crystal & system & method & remark & q (E$_{VBM}$ ≤ E$_{F}$ ≤ E$_{CBM}$, In$_{0.5}$Ga$_{0.5}$As) [e] \\
\hline
an As vacancy with added 2 H near the interface of Al2O3 on As-terminated In0.5Ga0.5As(001) & 1.1 Å into the In0.5Ga0.5As from interface 1, the upper As-terminated (001) face of In0.5Ga0.5As against Al2O3 & HISS & one site in one model; shallow levels aren't counted & 1 \\